DFT results

PW91 predicts that rhombohedral ordered GaP0.25As0.75 (R3m) (under uniaxial strain of -4.5% in the [0001] direction) has a hole mass (harmonic mean over directions) of 0.169 m_e.

DFT-PBE gives tetragonal ordered Hf0.5Ti0.5O2 (P-421m) (uniaxially strained by +1% along [100], zero transverse strain) a hole mass (harmonic mean over directions) of 2.656 m_e, an energy relative to the unstrained cell of 0.748 meV/atom and a uniaxial stress, positive in tension of 2.498 GPa.

DFT-PBE gives tetragonal NbAsO5 (P4/nmm) (uniaxially strained by +2% along [110], zero transverse strain) (remark: doubtful) a hole mass (harmonic mean over directions) of 2.109 m_e.

DFT-PBEsol predicts that monoclinic LuGa2AlO6 (Cm) (remark: doubtful) has a hole mass (harmonic mean over directions) of 2.774 m_e.

DFT-PBE gives monoclinic Li2TaNbO6 (C2) (under uniaxial strain of +3.6% in the [010] direction) a hole mass (harmonic mean over directions) of 1.461 m_e.

GLLB-SC predicts that ZnHgS2 (R3m) has a hole mass (harmonic mean over directions) of 0.291 m_e.

DFT-PBE gives tetragonal K2TaNbO6 (P4/mmm) (remark: doubtful) a hole mass (harmonic mean over directions) of 1.769 m_e.

revPBE+D3(BJ) predicts that P-AuBr (under uniaxial strain of -2.25% in the [100] direction) has a hole mass (harmonic mean over directions) of 0.742 m_e.

DFT-PBEsol gives monoclinic In2Al2S5O (C2) (under uniaxial strain of +2% in the [100] direction) a hole mass (harmonic mean over directions) of 1.057 m_e, an energy relative to the unstrained cell of 2.036 meV/atom and a uniaxial stress, positive in tension of 1.802 GPa.

DFT (LDA) predicts that trigonal HfSn4S10 (P-3m1) has a hole mass (harmonic mean over directions) of 0.923 m_e.

DFT-PBE gives cubic Hf3GeO8 (P-43m) ((111)-plane biaxial strain: +2%) (remark: doubtful) a hole mass (harmonic mean over directions) of 1.931 m_e and an energy relative to the unstrained cell of 7.644 meV/atom.

DFT-PBE gives rhombohedral Mg2TiGeO6 (R3) ((10-10) biaxial strain, ε_∥ = -2.4%, ε_⊥ = 0) a hole mass (harmonic mean over directions) of 1.637 m_e, an energy relative to the unstrained cell of 15.36 meV/atom and a mean in-plane stress, positive in tension of -10.03 GPa.

DFT-PBE gives CsTlPtCl3Br3 (R3m) (remark: doubtful) a hole mass (harmonic mean over directions) of 2.074 m_e.

PBE+D3(BJ) predicts that monoclinic ordered Sb2S1.5Se1.5 (P21/m) has a hole mass (harmonic mean over directions) of 0.501 m_e.

DFT-PBEsol predicts that orthorhombic HfZr2O6 (Immm) (under an applied pressure of 4 GPa) (remark: doubtful) has a hole mass (harmonic mean over directions) of 0.699 m_e.

DFT-PBE gives monoclinic ordered In0.5Al1.5O3 (Cm) ((001)-plane biaxial strain: +0.5%) (remark: doubtful) a hole mass (harmonic mean over directions) of 3.240 m_e.

DFT-PBEsol predicts that rhombohedral InB2P3 (R3) has a hole mass (harmonic mean over directions) of 0.339 m_e.

DFT-PBEsol gives monoclinic HfSn2N4 (Pm) (remark: doubtful) a hole mass (harmonic mean over directions) of 1.473 m_e.

optB88-vdW predicts that rhombohedral Zn2SnSiO6 (R3) ((0001)-plane biaxial strain: +2%) has a hole mass (harmonic mean over directions) of 2.829 m_e.

DFT-PBEsol gives PbCdSSe (R3m) (at 1 GPa) a hole mass (harmonic mean over directions) of 0.417 m_e.

DFT-r2SCAN gives MgTiO3 (C2/m) a hole mass (harmonic mean over directions) of 2.281 m_e.

rev-vdW-DF2 gives trigonal ordered WS0.75Se1.25 (P3m1) ((0001)-plane biaxial strain: +2%) a hole mass (harmonic mean over directions) of 0.733 m_e, an energy relative to the unstrained cell of 11.43 meV/atom and a mean in-plane stress, positive in tension of 4.626 GPa.

DFT-r2SCAN gives WMoS4 (P-6m2) (+2.4% biaxial strain in the (0001) plane) a hole mass (harmonic mean over directions) of 0.570 m_e.

DFT-PBE predicts that SrPbSn2O6 (P4/mmm) (remark: doubtful) has a hole mass (harmonic mean over directions) of 1.383 m_e.

mBJ predicts that 15R-ZnS (R3m) (sheared by +2.25% between the [11-20] and [1-100] axes) has a hole mass (harmonic mean over directions) of 0.689 m_e. As measured, unstrained ZnS (wurtzite, P63mc) has a hole mass of 0.6 m_e.

DFT-PBE predicts that monoclinic InGa2AlAs4 (Cm) (under uniaxial strain of -1.5% in the [001] direction) has a hole mass (harmonic mean over directions) of 0.112 m_e.

DFT-r2SCAN predicts that a 2D sheet of WMoS3Se (-1.6% in-plane uniaxial strain perpendicular to the shortest lattice vector) has a hole mass (harmonic mean over directions) of 0.493 m_e, an energy relative to the unstrained cell of 3.396 meV/atom and a uniaxial stress, positive in tension of -2.216 N/m.

GLLB-SC predicts that orthorhombic SnPbO3 (Amm2) ((001)-plane biaxial strain: -3.6%) has a hole mass (harmonic mean over directions) of 0.799 m_e.

r²SCAN+D3(BJ) gives tetragonal Na3V6N11 (P4bm) (under uniaxial strain of -3% in the [100] direction) a hole mass (harmonic mean over directions) of 1.670 m_e, an energy relative to the unstrained cell of 2.641 meV/atom and a uniaxial stress, positive in tension of -2.034 GPa.

r²SCAN+SOC gives tetragonal YInF6 (P4/mmm) ((110)-plane biaxial strain: +0.75%) (remark: doubtful) a hole mass (harmonic mean over directions) of 3.588 m_e.

GLLB-SC gives orthorhombic HgPNI2 (Amm2) (under an applied pressure of 1 GPa) (remark: doubtful) a hole mass (harmonic mean over directions) of 0.713 m_e.

GFN1-xTB (tight binding) gives TiO2-II (Pbcn) (under uniaxial strain of +0.8% in the [001] direction) a hole mass (harmonic mean over directions) of 1.144 m_e, an energy relative to the unstrained cell of 0.417 meV/atom and a uniaxial stress, positive in tension of 1.798 GPa. As measured, unstrained TiO2 (anatase, I41/amd) has a hole mass of 0.8 m_e (298 K).